DFT results

PtAlO$_4$ (space group #109) / DFT (r2SCAN) (remark: doubtful: the average over energy may be far from the value at the Fermi level itself, and can even change the other way) / N(E) within ~0.4 eV of E$_F$ 0.443 states/eV per atom
Au$_3$Ag$_2$Zn$_2$ (space group #12), (0 0 1)-oriented surface, 18.9 Å slab / optB88-vdW / calculated electronic band gap 0.0 eV
CsClF (space group #139), (1 1 0)-oriented surface, 12.0 Å slab / DFT (r2SCAN) / IP 6.4 eV
Zr$_4$AsSe$_2$S$_3$ (space group #12) / HSE12s / N(E) within ~0.4 eV of E$_F$ 0.348 states/eV per atom
InGa$_4$P$_2$Sb$_3$ (space group #8), substitutional tin on the antimony site (next to 2 Ga and 2 In), 1/9 substitution / DFT-LDA / N(E) within ~0.4 eV of E$_F$ 0.077 states/eV per atom
chalcopyrite CuInS2 (space group I-42d), Lu substituting for In, 1 in 8 / SevenNet-l3i5 (machine-learned potential) / substitution energy E$_{sub}$ -2.7 eV
RbKPt2O4 (space group Amm2), (010) surface, 11.8 Å film / MACE-MPA-0 (machine-learned potential) / surface energy per unit area 0.2 J/m2
Rb$_2$HfCl$_6$ (space group #148), (0001)-oriented surface, 11.6 Å slab / DFT (PBEsol) / surface energy per unit area 0.1 J/m2
LiAgScAlSe$_4$ (space group #82) / hybrid DFT (HSE06) / harmonic mean of the directional hole effective masses 2.136 m_0 / ΔE$_{mix}$ vs. I-4 LiAgAl$_2$Se$_4$ and I-4 LiAgSc$_2$Se$_4$ 3.212 meV/atom
VTaO4 (space group P21/c), (001) surface, 5.0 Å film / DFT (PBEsol) / WF 4.4 eV
SiGe (space group #2), neutral missing germanium atom (next to 2 Ge and 2 Si), Si-rich limit, 32-atom supercell / DFT (PBEsol) / defect formation enthalpy ΔH$_f$ 3.0 eV
IrCo$_7$Ni$_2$ (space group #12) / DFT (r2SCAN) / formation energy from the elements 0.0 eV/atom